DFT results

crystal & space group & case & functional & result \\
\hline
Al3BN4 & P-43m & under biaxial strain of +1% in the (110) plane, other dimensions fixed & r2SCAN+D4 & calculated direct gap Eg,dir 3.876 eV \\
ThSi2-type barium digermanide & - & - & PBEsol & phonon contribution to the basal-plane electrical resistivity at 300 K 97.15 uOhm cm; c-axis electron-phonon resistivity at 300 K 169.5 uOhm cm; electron-phonon mass enhancement parameter λ 0.900; 300 K electron mean free path 2.948 nm \\
Li2BeSnTe4 & I-4 & - & PBEsol & lowest optical-branch frequency at the BZ center (negative for an imaginary mode) 43.26 cm⁻¹; average high-frequency dielectric constant 8.143; long-wavelength index of refraction (isotropic average) 2.854 \\
InGaSTe2 & Cc & - & r2SCAN+D3(BJ)-ATM & lowest optical-branch frequency at the BZ center (negative for an imaginary mode) 39.57 cm⁻¹; average high-frequency dielectric constant 7.435; long-wavelength index of refraction (isotropic average) 2.727 \\
Cu3AsS4 & P-43m & (111) in-plane biaxial strain of +1% & mBEEF & near-Fermi-level density of states (DOS, window half-width ≈ 0.2 eV) 0.329 states/eV per atom; strain energy 1.122 meV atom⁻¹; average in-plane stress (tensile positive) 1.835 GPa \\
Zr2GaP & R-3m & - & HSE06 & volume 19.2 Å3/atom \\
Sn2S3Se & P-3m1 & - & r2SCAN+D3(BJ) & calculated direct gap Eg,dir 1.613 eV \\
InGa2N3 & Imm2 & pressure: 5 GPa & TM & volume 12.4 Å3/atom \\